Computed values

isolated neutral Ti–Nb atom pair, spin-polarized (unrestricted), lowest state found / scalar-relativistic LDA (remark: unlike r2SCAN's) / number of excess majority-spin electrons at a distance of 0.25 Å: 1 / number of excess majority-spin electrons at a distance of 1.6 Å: 3
hydroxylated monoclinic HfO2(-111), with 2.3 terminal OH and 2.3 bridging OH per nm², after adsorbing 6.1 HCl per nm², removal of one surface atom as H2O(g), 1.31 nm² cell / HSE06//r2SCAN+rVV10 (remark: not checked against measurements; an upper bound) / energy required for removal at the least strongly held site found, any ligands being taken from the surface: 0.72 eV
lutetium-doped zinc blende Ga<sub>0.75</sub>Sc<sub>0.25</sub>N, 12.5 at.% on the cation sublattice, zero stress, one Ga<sub>30</sub>Sc<sub>12</sub>Lu<sub>6</sub>N<sub>48</sub> special quasirandom structure (SQS) / r2SCAN+rVV10 (remark: not checked against measurements) / ΔE vs. wurtzite (B4): 73.9 meV per formula unit
gaseous ZnCl(Me-amd), name: chloro(N,N'-dimethylacetamidinato)zinc / binary-encounter-Bethe (BEB) theory on Hartree-Fock orbitals with an ωB97M-V threshold (remark: not checked against measurements) / total EI cross section (10 eV): 0.350 Å² / total EI cross section (12 eV): 0.854 Å² / total EI cross section (15 eV): 2.60 Å² / total EI cross section (20 eV): 6.42 Å² / total EI cross section (30 eV): 12.4 Å² / total EI cross section (50 eV): 17.8 Å²
theta-Al<sub>2</sub>O<sub>3</sub>, N dopant on an O site, charge +2, spin 1/2, on the O site with 3 Al at a mean 1.83 Å, about C1 symmetry, nucleus: O with 1 N at 1.38 Å and 2 Al at 1.85 to 2.24 Å, 1.38 Å from the atom with the most spin / HSE06 hybrid DFT / PAW-sphere p spin population of the atom: 0.155 electrons
fcc Al(111) / Al-terminated θ-CuAl2(110) junction, ordered bottom → top, 3:1 lateral supercell, strained ≤1%, close-packed directions in parallel / r2SCAN meta-GGA (remark: this method missed its lab check; an idealized interface) / W<sub>ad</sub> of the Al/CuAl<sub>2</sub> interface with Al below: 1.78 J/m2
gaseous MoCl(CO)3⁺, triplet, cation of: tricarbonylchloromolybdenum / B2GP-PLYP-D3(BJ)//ωB97X-D3(BJ) / electronic energy of the singlet state with respect to the triplet state: 0.15 eV / electronic spin-state splitting E<sub>quintet</sub> − E<sub>triplet</sub>: 0.46 eV
*Al(N(CH<sub>3</sub>)<sub>2</sub>)2 + *TiBr<sub>4</sub> → *Al(N(CH<sub>3</sub>)<sub>2</sub>)2Br + *TiBr<sub>3</sub> step over the Al-terminated γ-TiAl (110) facet / r2SCAN+rVV10//rev-vdW-DF2 (remark: the same calculation in rev-vdW-DF2 missed its lab check; the energy of spin polarization is rev-vdW-DF2's; the program warned about an electronic state; close to its periodic image, so may depend on the cell's size; a lower minimum lies just before the saddle; the slab's lower magnetic state isn't used) / transition-state energy relative to the separately adsorbed reactants: 0.30 eV
an extra Cu atom in amorphous La2Hf2O7, mean over cells' lowest sites / HSE06 on r2SCAN geometries (remark: not checked against measurements; a learned potential made the glass) / trap level E<sub>t</sub> − E<sub>v</sub> (+/2+): 1.90 eV / trap level E<sub>t</sub> − E<sub>v</sub> (-/+): 3.80 eV
gas-phase dissociation TiCp(NH2) → TiCp + NH2 / ωB97M-V//ωB97X-D3(BJ) (remark: not checked against measurements; a ground state's spin is unsure) / bond dissociation energy at 0 K: 4.27 eV
isolated neutral C–I atom pair, ΔE = E<sub>pair</sub> − ΣE_atom, lowest electronic state identified / scalar-relativistic LDA (remark: not checked against measurements) / energy relative to the separated atoms at R = 0.5 Å: 687.7 eV / energy relative to the separated atoms at R = 0.6 Å: 394.6 eV / energy relative to the separated atoms at R = 0.7 Å: 237.1 eV / energy relative to the separated atoms at R = 0.8 Å: 149.7 eV / energy relative to the separated atoms at R = 0.9 Å: 97.02 eV / energy relative to the separated atoms at R = 1 Å: 62.92 eV
gas-phase reaction WCl5(OtBu) → WCl5 + OtBu / PBE0-D3(BJ) / d<sub>reactant</sub>(W-O), leaving ligand: 1.788 Å / total bond order to the leaving ligand (Wiberg-Mayer analysis): 1.22 / relaxed stretching force constant of the bond being broken: 554 N/m / Σq_Bader over the atoms of the leaving ligand, reactant state: -0.29 e / bond snapping energy (electronic, unrelaxed fragments): 416 kJ mol⁻¹
Ge–H bond cleavage by F⁻ in the germanium cluster model GeH(GeH<sub>3</sub>)<sub>2</sub>–H in aqueous solution, direct mechanism with no adduct intermediate, 6 additional explicit waters, etchant concentration 1 mol/L / r2SCAN-D4/SMD//B3LYP-D4 (remark: this method missed its lab check; the change with temperature is unreliable; ωB97M-V's barriers for Ge and SiGe are far above those from measured etch rates) / base-10 logarithm of the per-bond Eyring rate in s⁻¹ at 80 °C and an etchant concentration of 1 mol L⁻¹: -10.0
reaction Ru(tmm)(CO)3* + O* → Ru(CH2C(CH)CH2)(CO)3* + OH* on Ru(0001) precovered with 5.0 O per nm², 1.59 nm² cell, tmm: trimethylenemethane / harmonic transition-state theory on RPBE//rev-vdW-DF2 (remark: may be too fast, as any rise to the separated fragments isn't counted) / 200 °C forward rate constant per site at unit coverages, log10(k/s⁻¹): -2.2 / 300 °C forward rate constant per site at unit coverages, log10(k/s⁻¹): 0.4 / 400 °C forward rate constant per site at unit coverages, log10(k/s⁻¹): 2.2
diamond cubic Si [Fd-3m], Ag on Si's site, charge 0, spin 1/2, about Cs symmetry, nucleus: Si with 3 Si at 2.32 to 2.34 Å and 1 Ag at 2.45 Å, 4.0 Å from the atom with the most spin / r2SCAN on HSE06 geometries (remark: not the lowest state that a search found; not HSE06's ground state; may be spin-contaminated; sensitive to the k-mesh) / spin density integrated over the atom's Voronoi cell: 0.209 electrons
Al(223) surface [Fm-3m], non-reconstructed, misoriented from the (111) plane / LDA on rescaled PBEsol geometries (remark: not checked against measurements) / γ<sub>surf</sub>: 1.08 J/m2 [experiment: Al (Fm-3m): mean surface energy 1.08 J/m² (solid at melting point)]